Within RPBE//r2SCAN+rVV10, the reaction F(g) → F(surface) on F-adsorbed TiN(100) (θ = 16.8 F/nm², initially adsorbate-free surface) (0.71 nm² cell) (remark: not checked against measurements; a rebuilt layer, which a real surface needn't reach; the slab may be too thin) is found to have a mean energy of reaction for building up this coverage from zero of -4.56 eV. The reaction I(g) → I(surface) on initially unpassivated copper (110) surface with iodine adsorbed to an areal density of 8.4 atoms/nm² (0.72 nm² cell) was studied in r2SCAN+rVV10 (remark: this method missed its lab check; a rebuilt layer, which a real surface needn't reach), where its mean energy of reaction for building up this coverage from zero equals -2.77 eV. Within rev-vdW-DF2//r2SCAN+rVV10, the reaction O(surface) + 2 HF(g) → 2 F(surface) + H2O(g) on restructured a-SiO₂ with F after substituting 2 F for each of 2.8 O atoms per nm² (1.45 nm² cell) (remark: not checked against measurements; one patch of a glass that a learned potential made) is found to have a mean energy of reaction for building up this coverage from zero of -0.98 eV and a coverage-averaged reaction energy, 2.1 nm⁻² → this coverage of -0.84 eV. The reaction OH(surface) + HCl(g) → Cl(surface) + H2O(g) on rearranged hexagonal La₂O₃(0001) surface, hydroxylated with OH groups, with 5.0 Cl/nm² substituted one-for-one for OH (1.20 nm² cell) was studied in rev-vdW-DF2//r2SCAN+rVV10 (remark: not checked against measurements; a rebuilt layer, which a real surface needn't reach), where its mean energy of reaction for building up this coverage from zero equals -0.89 eV and its coverage-averaged reaction energy, 2.5 nm⁻² → this coverage equals -0.77 eV. The reaction O(surface) + F2(g) → 2 F(surface) + 1/2 O2(g) on fluorinated α-Al₂O₃(0001) [15.3 bridging F nm⁻², 2.2 O nm⁻² → 2 F each] (1.37 nm² cell) was studied in RPBE//r2SCAN+rVV10 (remark: not checked against measurements; a rebuilt layer, which a real surface needn't reach), where its mean energy of reaction for building up this coverage from zero equals -3.67 eV. The reaction O(surface) + 2 HF(g) → 2 F(surface) + H2O(g) on surface obtained from bare rutile TiO₂(110) by removing 1.7 O per nm² and incorporating 2 F for every O lost (1.15 nm² cell) was studied in r2SCAN+rVV10 (remark: not checked against measurements; a rebuilt layer, which a real surface needn't reach; sensitive to the slab's thickness), where its mean energy of reaction for building up this coverage from zero equals -1.99 eV and its coverage-averaged reaction energy, 0.9 nm⁻² → this coverage equals -1.92 eV. The reaction Cl(g) → Cl(surface) on initially bare W(110), after adsorbing 1.2 Cl per nm² (0.85 nm² cell) was studied in RPBE//r2SCAN+rVV10 (remark: r2SCAN+rVV10 missed its lab check), where its mean energy of reaction for building up this coverage from zero equals -3.64 eV. Within r2SCAN+rVV10, the reaction 1/2 N2(g) → N(surface) on initially unpassivated iridium (111) surface with nitrogen adsorbed to an areal density of 3.9 atoms/nm² (0.76 nm² cell) (remark: this method missed its lab check) is found to have a mean energy of reaction for building up this coverage from zero of -0.25 eV and a coverage-averaged reaction energy, 1.3 nm⁻² → this coverage of -0.18 eV.